We ran r²SCAN ΔSCF on r²SCAN+rVV10 geometries on a surface Co atom (bonded to 9 Co, and to Cl of the adsorbate; 0.1 Å above the adsorbate-free surface's top heavy atom; one of 5 alike) beside the adsorbed product of the step MoO2Cl* → MoO2* + Cl* (earlier: MoO2Cl2 dissociates at its bond to Cl) on clean Co(0001) (at a coverage of 1.19/nm²) (remark: its lab check passed, but had no case like this; its calibration, in a metal, may not carry over; the product may have lower forms; about the mean of a spin-split line) and found that its E$_B$(Co 2p3/2) (E$_F$ = 0, calibrated to one experimental line) is 778.32 eV.

When a surface Co atom (bonded to 6 Si, and to C of the adsorbate; 0.5 Å below the adsorbate-free surface's top heavy atom) beside reacted CF2 (split into CF (on Co and Si) and F (on Si)) on Si-terminated bare CoSi$_2$(111) surface (outermost trilayer Si-Co-Si) (at a coverage of 0.91/nm²) is calculated with r²SCAN ΔSCF on r²SCAN+rVV10 geometries (remark: its lab check passed, but had no case like this; its calibration, in a metal, may not carry over; other products may be lower), the E$_B$(Co 2p3/2) (E$_F$ = 0, calibrated to one experimental line) is 778.26 eV.

We ran RPBE ΔSCF on r²SCAN+rVV10 geometries on a Co atom (bonded to 7 C, and to 2 Ru of the surface) of intact adsorbed CoCp(CO)2 on Ru(0001), with a quarter layer of O in hcp hollows (2×2) (coverage 0.99 per nm²) (remark: its lab check passed, but had no case like this; its calibration, in a metal, may not carry over; less sure for a transition metal in a compound) and found that its E$_B$(Co 2p3/2) (E$_F$ = 0, calibrated to one experimental line) is 779.18 eV.

We ran RPBE ΔSCF on r²SCAN+rVV10 geometries on a Co atom (bonded to N and 3 C) of gaseous tricarbonyl(nitrosyl)cobalt (Co(CO)3(NO)) (molecule in vacuo) (remark: its calibration, in a metal, may not carry over; less sure for a transition metal in a compound) and found that its Co 2p3/2 binding energy (referenced to the vacuum level, calibrated to one measured line) is 787.58 eV.